Calculated properties

Formula	Symmetry	Case	Theory	Remark	Result
InI	-	sheet	DFT (LDA)	doubtful: it includes the strain energy of another functional's geometry	formation energy from the elements -0.51 eV/atom
monoclinic LaScSi<sub>2</sub>O<sub>7</sub>	No. 5	(010) biaxial strain, ε = +2.4%	DFT-r2SCAN	-	theoretical minimum direct energy gap 5.324 eV
orthorhombic RuV<sub>3</sub>O<sub>8</sub>	No. 65	under uniaxial strain of -1% in the [001] direction	DFT-PBE	doubtful	magnetic moment per atom 0.06 μB/atom
InGa6AlN8	P-42m	+1.2% biaxial strain in the (001) plane	MACE-MPA-0+D3(BJ) (machine-learned potential)	-	mean atomic volume 11.9 A^3/atom